Calculated properties

Within harmonic transition-state theory on optB88-vdW//rev-vdW-DF2, SiH2OCH3* → CH3O* + SiH2* on Si-terminated NbSi2(10-12) (remark: the same calculation in rev-vdW-DF2 missed its lab check on barriers) is found to have a log10(k_rev/s⁻¹) at 300 °C, per site at unit coverages of 9.0.
the P21/c monoclinic phase of ZrO2 with Ca dopants at 3.12% of cation sites and charge-neutralizing O vacancies at 1.56% of sites (polar-phase (001) in-plane lattice, ε∥ = +3%, this phase in its lowest-energy epitaxial orientation, single quasirandom Zr31CaO63 supercell) was studied in HSE06 on r2SCAN+rVV10 geometries (remark: not checked against measurements), where its offset of the highest occupied level from that of the polar Pca2_1 film, aligned at the anions equals 0.01 eV and its conduction band minimum relative to that of the polar Pca21 film (aligned at the anions) equals 0.26 eV.